In the lab, ZrN (Fm-3m) shows a bulk modulus of 248 GPa.
Q: What does r2SCAN give for ZrN (space group P6̄2m)?
A: The bulk elastic modulus is 219 GPa.

Task: estimate the HSE06 result for HfPdNiAl (space group F4̄3m).
Answer: volume per atom 15 Å3/atom

Task: estimate the AM05 result for Cu₃In₂Sb (space group P4/mmm).
Answer: average DOS within approximately ±0.2 eV of the Fermi level 0.348 states/eV per atom

Task: estimate the MS-B86bl result for La₃Ru₂Sn₃ (space group C2/m).
Answer: volume per atom 26 Å3/atom

Q: What does r2SCAN give for La₄AgS₇ (space group C2/m) ((010)-plane biaxial strain: +1.2%)?
A: The volume per atom is 26 Å3/atom.

Task: estimate the r2SCAN result for NiWO4 (space group P2/c) (spins parallel).
Answer: net spin moment 0.3 μB per atom

Q: What does LDA give for YAg₂Pb₂ (space group I4/mmm)?
A: The calculated band gap is 0.0 eV.

Q: What does optB86b-vdW give for PbMgS₂ (space group P3m1) (at p = 8 GPa)?
A: The harmonic mean of the directional hole effective masses is 0.521 m_0.

Q: What does HSE12s give for ZrV₂N (space group P4/nmm)?
A: The lowest optical-branch frequency at the BZ center (negative for an imaginary mode) is -63.28 cm⁻¹.

Q: What does PBEsol give for AuCu3-type GdSn₃ (remark: not the ground state; doubtful)?
A: The ⟨vF⟩ is 5.268 10⁵ m/s.

Task: estimate the PBEsol result for Au2CuIn (space group I4/mmm).
Answer: volume per atom 17 Å3/atom

Task: estimate the r2SCAN result for AuAsSe4 (space group C2/c).
Answer: electron effective mass m* 0.72 m_0

Q: What does LDA give for UAu2 (space group Cmmm) (+3% biaxial strain in the (001) plane)?
A: The net spin moment is 0.0 μB per atom.

Q: What does HSE06 give for ordered SrCd₀.₅Zn₀.₅OTe (space group P3m1)?
A: The C13 is 27.75 GPa, the C33 is 69.07 GPa, the C44 is 21.30 GPa, the Hill-averaged Poisson ratio is 0.289, the longitudinal sound speed in the polycrystalline material is 3.830 km/s and the aggregate shear-wave velocity VS is 2.087 km/s.

Q: What does PBEsol give for Co₃PdNi₄ (space group Cm)?
A: The volume per atom is 11 Å3/atom.

Q: What does r2SCAN give for Y₂S₂Se (space group Immm)?
A: The volume per atom is 28 Å3/atom.

Q: What does GAM give for PbSn₄Se₅ (space group C2/m) ((001)-plane biaxial strain: +1.2%)?
A: The E_strained − E_unstrained is 1.999 meV per atom and the mean in-plane stress σ∥ (positive = tensile) is 0.895 GPa.

Q: What does PBEsol give for LiTaS₃ (space group Pnma) ((010)-plane biaxial strain: +2%)?
A: The volume per atom is 18 Å3/atom.

Task: estimate the r2SCAN result for CmPd₃ (space group Pm3̄m).
Answer: heat of formation -0.9 eV per atom

Q: What does PET-OMat-S (machine-learned potential) give for KrF₂ (space group P4₂/mnm) (at p = 4 GPa) (remark: doubtful: it includes the strain energy of another functional's geometry)?
A: The H − H(I4/mmm) is 77.17 meV per atom.

Q: What does PBEsol give for CsLaS₂ (space group R3̄m) ((112̄0)-plane biaxial strain: -0.8%) (remark: doubtful)?
A: The harmonic mean of the directional hole effective masses is 0.888 m_0.

Task: estimate the r2SCAN result for FeTe (space group Cmcm) (remark: doubtful: it includes the strain energy of another functional's geometry).
Answer: heat of formation 0.3 eV per atom

Q: What does MS-PBEl give for Ta₆NiAl (space group Pm3̄) (remark: doubtful: it includes the strain energy of another functional's geometry)?
A: The heat of formation is -0.1 eV per atom.

Task: estimate the r²SCAN+rVV10 result for Ru₄RhNi (space group P3m1) (at p = 2.5 GPa).
Answer: calculated band gap 0.0 eV

Task: estimate the PBEsol+D3(BJ) result for CuSiO₃ (space group Pmma) ((001)-plane biaxial strain: -1.6%) (remark: not the ground state).
Answer: net spin moment 0.2 μB per atom

Q: What does PET-OMAD-S (machine-learned potential) give for Mo3Pd2 (space group I4/mmm)?
A: The volume per atom is 15 Å3/atom.

Task: estimate the r2SCAN result for KBaAs (space group P6̄2m).
Answer: mass per unit volume 3.975 g/cm3, mean nearest-neighbour distance 3.344 Å, unit cell dimension a 8.561 Å, c-axis lattice parameter 4.962 Å and average distance from the As site to its 9 nearest neighbors 3.438 Å

Q: What does LDA give for Sn3Si2GeN8 (space group Cm) (at 2.5 GPa)?
A: The calculated lowest direct band-gap energy E_dir is 1.473 eV.

Task: estimate the BEEF-vdW result for Ru₄NiCu₃Al₈ (space group Amm2) (remark: doubtful: it includes the strain energy of another functional's geometry).
Answer: heat of formation -0.5 eV per atom

Q: What does HSE06+D3 give for C₂Cl₄N₃P (space group Cmcm) ((010)-plane biaxial strain: +1.5%)?
A: The calculated lowest direct band-gap energy E_dir is 4.979 eV, the E_strained − E_unstrained is 0.121 meV per atom and the mean in-plane stress σ∥ (positive = tensile) is 0.168 GPa.

Q: What does MACE-MPA-0 (machine-learned potential) give for TiCoNiAl (space group P4222)?
A: The modulus of rigidity (Hill average) is 49.46 GPa, the isotropic Young's modulus in the Voigt–Reuss–Hill (VRH) scheme is 134.8 GPa, the C11 is 188.8 GPa, the C12 is 152.4 GPa, the C13 is 147.8 GPa and the C33 is 198.7 GPa.

Q: What does r2SCAN give for VTaSiC₃ (space group P3m1)?
A: The volume per atom is 12 Å3/atom.